Simulation summary

compound & space group & system & expt. & functional & remark & result \\
\hline
LiPd2Sn & Fm-3m & - & - & r2SCAN & - & density of states within about 0.2 eV of the Fermi level 0.380 states/eV per atom; mean Fermi velocity 9.125 10⁵ m/s \\
rock-salt MgS & Fm-3m & (001) surface, 5.2 Å film & - & HSE06@PBE & - & calculated smallest direct gap 4.429 eV \\
ScAlN2 (11-20) & R-3m & 7.6 Å film & - & PBE & - & ionization energy 3.8 eV \\
MgZnO2 & P3m1 & - & Mg0.5Zn0.5O (alloy): band gap 4.5 eV (film, metastable solid solution) & HSE06 & - & calculated widest gap near the Fermi level 3.238 eV; calculated gap between filled and empty levels 3.238 eV \\
beta-MoB2 & R-3m & neutral interstitial hydrogen (H(i)), 24-atom cell & - & r2SCAN & - & largest shift of a host atom 0.073 Å \\
Zr2W3Ti3Si8 & Pmm2 & - & - & PBE & - & density of states within about 0.4 eV of the Fermi level 0.564 states/eV per atom \\
LiNbO3-type ZnGeO3 & - & - & - & PET-OMat-S+D3(BJ) (machine-learned potential) & - & volume 10 Å³/atom \\
HfNb2VO8 & P2/m & - & - & PBEsol & - & energy of formation -2.9 eV/atom \\
HgZnS2 (11-20) & P3m1 & 7.9 Å film & - & PET-OMat-S+D3(BJ) (machine-learned potential) & - & surface energy 0.4 J/m2 \\
SrNi2Ge2 (101) & I4/mmm & 11.5 Å film & - & optB88-vdW & - & density of states within about 0.2 eV of the Fermi level 0.658 states/eV per atom \\
Ge4Si3C & P3m1 & (11-20) surface, 3.8 Å film & - & PBE & - & ionization energy 4.9 eV \\
AgAuCu2In8 & P422 & - & - & r2SCAN & - & density of states within about 0.4 eV of the Fermi level 0.334 states/eV per atom; energy of mixing from AgCuIn4 and AuCuIn4 in the I422 structure -1.325 meV/atom \\
Co2Cu & P-3m1 & - & - & MEAM (force field) & - & shear modulus (Hill average) 70.24 GPa; Young's modulus (Hill average) 187.9 GPa; elastic constant C11 307.0 GPa; elastic constant C12 146.8 GPa; elastic constant C13 137.4 GPa; elastic constant C33 284.2 GPa \\
TiTa3C3 & R3m & - & - & PBE & - & calculated band gap 0.0 eV \\
VO2 & - & (100)-oriented slab, about 9 Å thick, with S for the outermost O & - & PBEsol & - & work function 5.8 eV \\
In2SeS & P-6m2 & arsenic on the selenium site (AsSe), 1 in 8 & - & PBE+D3(BJ) & doubtful: the moment doesn't fit the electron count, so bands are partly filled on this k-mesh & calculated gap between filled and empty levels 0.000 eV \\